| Crystal | Case | Functional | Remark | Result |
|---|---|---|---|---|
| gaseous NiCl | name: nickel monochloride | G0W0@ωB97X-D3(BJ)//ωB97X-D3(BJ) | not checked against measurements; an electronic state is unsure | binding energy of occupied level 1 counted down from the HOMO, degenerate levels counted once 9.0 eV; binding energy of occupied level 2 counted down from the HOMO, degenerate levels counted once 9.2 eV; binding energy of occupied level 3 counted down from the HOMO, degenerate levels counted once 9.3 eV; binding energy of occupied level 4 counted down from the HOMO, degenerate levels counted once 9.7 eV; binding energy of occupied level 5 counted down from the HOMO, degenerate levels counted once 9.9 eV; binding energy of occupied level 6 counted down from the HOMO, degenerate levels counted once 10.4 eV |
| gaseous SiHFClI | name: chlorofluoroiodosilane | G0W0@ωB97X-D3(BJ)//ωB97X-D3(BJ) | - | binding energy of occupied level 1 counted down from the HOMO, degenerate levels counted once 10.6 eV; binding energy of occupied level 2 counted down from the HOMO, degenerate levels counted once 12.0 eV; binding energy of occupied level 3 counted down from the HOMO, degenerate levels counted once 12.8 eV; binding energy of occupied level 4 counted down from the HOMO, degenerate levels counted once 13.4 eV; binding energy of occupied level 5 counted down from the HOMO, degenerate levels counted once 14.1 eV; binding energy of occupied level 6 counted down from the HOMO, degenerate levels counted once 16.3 eV |
| gaseous SiI(NMe2)3 | name: tris(dimethylamino)iodosilane | G0W0@ωB97X-D3(BJ)//ωB97X-D3(BJ) | - | binding energy of occupied level 1 counted down from the HOMO, degenerate levels counted once 8.5 eV; binding energy of occupied level 2 counted down from the HOMO, degenerate levels counted once 8.6 eV; binding energy of occupied level 3 counted down from the HOMO, degenerate levels counted once 9.4 eV; binding energy of occupied level 4 counted down from the HOMO, degenerate levels counted once 11.4 eV; binding energy of occupied level 5 counted down from the HOMO, degenerate levels counted once 12.5 eV; binding energy of occupied level 6 counted down from the HOMO, degenerate levels counted once 13.2 eV |
| gaseous LuCl | name: lutetium monochloride | G0W0@ωB97X-D3(BJ)//ωB97X-D3(BJ) | not checked against measurements | binding energy of occupied level 1 counted down from the HOMO, degenerate levels counted once 7.1 eV; binding energy of occupied level 2 counted down from the HOMO, degenerate levels counted once 11.6 eV; binding energy of occupied level 3 counted down from the HOMO, degenerate levels counted once 12.5 eV; binding energy of occupied level 4 counted down from the HOMO, degenerate levels counted once 17.7 eV; binding energy of occupied level 5 counted down from the HOMO, degenerate levels counted once 23.9 eV; binding energy of occupied level 6 counted down from the HOMO, degenerate levels counted once 37.6 eV |
| gaseous Ru(EtCp)Et(CO) | name: carbonyl(ethyl)(ethylcyclopentadienyl)ruthenium | G0W0@ωB97X-D3(BJ)//ωB97X-D3(BJ) | not checked against measurements | binding energy of occupied level 1 counted down from the HOMO, degenerate levels counted once 7.5 eV; binding energy of occupied level 2 counted down from the HOMO, degenerate levels counted once 7.6 eV; binding energy of occupied level 3 counted down from the HOMO, degenerate levels counted once 8.3 eV; binding energy of occupied level 4 counted down from the HOMO, degenerate levels counted once 8.9 eV; binding energy of occupied level 5 counted down from the HOMO, degenerate levels counted once 9.4 eV; binding energy of occupied level 6 counted down from the HOMO, degenerate levels counted once 10.1 eV |
| gaseous Pt(O2CH) | name: (formato)platinum | G0W0@ωB97X-D3(BJ)//ωB97X-D3(BJ) | not checked against measurements | binding energy of occupied level 1 counted down from the HOMO, degenerate levels counted once 9.0 eV; binding energy of occupied level 2 counted down from the HOMO, degenerate levels counted once 9.1 eV; binding energy of occupied level 3 counted down from the HOMO, degenerate levels counted once 9.4 eV; binding energy of occupied level 4 counted down from the HOMO, degenerate levels counted once 9.7 eV; binding energy of occupied level 5 counted down from the HOMO, degenerate levels counted once 9.9 eV; binding energy of occupied level 6 counted down from the HOMO, degenerate levels counted once 10.2 eV |
| gaseous ZrCpF3 | name: (cyclopentadienyl)trifluorozirconium | G0W0@ωB97X-D3(BJ)//ωB97X-D3(BJ) | not checked against measurements | binding energy of occupied level 1 counted down from the HOMO, degenerate levels counted once 9.9 eV; binding energy of occupied level 2 counted down from the HOMO, degenerate levels counted once 14.1 eV; binding energy of occupied level 3 counted down from the HOMO, degenerate levels counted once 14.1 eV; binding energy of occupied level 4 counted down from the HOMO, degenerate levels counted once 14.5 eV; binding energy of occupied level 5 counted down from the HOMO, degenerate levels counted once 14.6 eV; binding energy of occupied level 6 counted down from the HOMO, degenerate levels counted once 14.9 eV |
| gaseous GeF2Br2 | name: dibromodifluorogermane | G0W0@ωB97X-D3(BJ)//ωB97X-D3(BJ) | - | binding energy of occupied level 1 counted down from the HOMO, degenerate levels counted once 11.8 eV; binding energy of occupied level 2 counted down from the HOMO, degenerate levels counted once 12.2 eV; binding energy of occupied level 3 counted down from the HOMO, degenerate levels counted once 12.4 eV; binding energy of occupied level 4 counted down from the HOMO, degenerate levels counted once 13.4 eV; binding energy of occupied level 5 counted down from the HOMO, degenerate levels counted once 14.9 eV; binding energy of occupied level 6 counted down from the HOMO, degenerate levels counted once 15.4 eV |
| gaseous BH2(OH) | name: hydroxyborane | G0W0@ωB97X-D3(BJ)//ωB97X-D3(BJ) | - | binding energy of occupied level 1 counted down from the HOMO, degenerate levels counted once 12.2 eV; binding energy of occupied level 2 counted down from the HOMO, degenerate levels counted once 13.8 eV; binding energy of occupied level 3 counted down from the HOMO, degenerate levels counted once 14.8 eV; binding energy of occupied level 4 counted down from the HOMO, degenerate levels counted once 16.5 eV; binding energy of occupied level 5 counted down from the HOMO, degenerate levels counted once 19.8 eV |
| gaseous InMe2(OH) | name: hydroxodimethylindium | G0W0@ωB97X-D3(BJ)//ωB97X-D3(BJ) | - | binding energy of occupied level 1 counted down from the HOMO, degenerate levels counted once 9.7 eV |